Task: estimate the ωB97M-V//ωB97X-D3(BJ) result for ion-pair production in the gas phase (e + PO(OH) → PO⁺ + OH⁻ + e) (remark: not checked against measurements).
Answer: thermodynamic energy threshold E_thr at 0 K 11.40 eV

Task: estimate the r²SCAN result for wurtzite GaN containing 8.33 at.% boron relative to total cations ((0001) film under -2% biaxial strain, one quasirandom Ga44B4N48 supercell, lowest of the unconstrained polarization-reversal paths found, 48 f.u. reversed) (remark: not checked against measurements).
Answer: polarisation switching barrier 117.8 meV per formula unit